{"compound": "RuPt4", "space_group": "I4/m", "method": "r2SCAN", "calculated E_gap [eV]": 0.00}